{"compound": "β-Si₃N₄(0001) with surface densities of 6.0 NH₂/nm² and 6.0 NH/nm²", "system": "etch step (*N)SiF3 + PF5(g) → *N(PF4) + SiF4(g) (PF5 breaking the last Si-N back bond; once the site has reacted with 2 HF; the site also has a dative bond), surface area of 1.50 nm² per cell", "method": "rev-vdW-DF2//r²SCAN+rVV10", "remark": "r2SCAN+rVV10 missed its lab check on barriers; a higher saddle may lie on the way; other bonds change too; the by-product is still bonded; the reference surface relaxed to a lower form", "reverse barrier from the adsorbed products [eV]": 1.25}
{"compound": "α-quartz SiO2(0001) with 9.7 geminal silanols per nm²", "system": "etch step (*O)2SiF2 + HF(g) + HF(g) → (*O)SiF3 + *OH + HF(g) (HF breaking the Si-O back bond, with a second HF as the proton's relay), 1.44 nm² cell", "method": "rev-vdW-DF2//r²SCAN+rVV10", "remark": "r2SCAN+rVV10 missed its lab check on barriers; a higher saddle may lie on the way; the saddle covers only a later part of the step; the saddle covers only part of the step", "reverse barrier from the adsorbed products [eV]": 0.62}